First-principles data

| compound | symmetry | system | method | remark | result | measured |
|---|---|---|---|---|---|---|
| CsCa2TaO5 | Immm, No. 71 | - | DFT-LDA | - | mean electronic relative permittivity 4.287; long-wavelength refractive index (mean over directions) 2.071 | - |
| Cu2ZrP2 | P-3m1, No. 164 | - | PET-OMAD-S (machine-learned potential) | without LO-TO splitting | highest zone-center phonon 355 cm-1 | - |
| Sr3PbSe4 | P4/mmm, No. 123 | - | r2SCAN meta-GGA | - | calculated band gap 1.62 eV | - |
| SrPb2Te3 | P-3m1, No. 164 | - | MS0 | - | calculated band gap 1.35 eV | - |
| Ir7Cu | Fm-3m, No. 225 | - | LAK | - | volume 14.4 Å³/atom | - |
| ZrAgSn | P6_3mc, No. 186 | - | AM05 | - | density of states within about 0.2 eV of the Fermi level 0.348 states/eV per atom | - |
| Ag4BrCl3 | Amm2 | - | M05-2X | - | calculated smallest direct gap 5.241 eV | - |
| Li7TaO6 | R3, No. 146 | -2.4% [0001] uniaxial strain | DFT (PBEsol) | - | calculated band gap 4.45 eV | - |
| cubic strontium difluoride | - | relaxed from the fluorite structure | PET-OMat-S (machine-learned potential) | - | mean lattice thermal conductivity at 300 K 6.208 W/(m K); mean lattice thermal conductivity at 300 K with a single isotope of each element 6.215 W/(m K) | thermal conductivity 8.3 W/(m K) (cubic, single crystal, 300 K) |
| HfZrSe2Te2 | P-3m1, No. 164 | - | DFT-LDA | - | density of states within about 0.2 eV of the Fermi level 0.291 states/eV per atom | - |
| Gd2BiO2 | I4/mmm, No. 139 | ε_biax = -1% in the (001) plane | CHGNet 0.3.0 (machine-learned potential) | - | energy relative to the unstrained cell 2.211 meV/atom; mean in-plane stress, positive in tension -1.757 GPa | - |
| Ni2CuGa | P4/mmm, No. 123 | - | DFT (PBEsol) | without LO-TO splitting | highest zone-center phonon 279 cm-1 | - |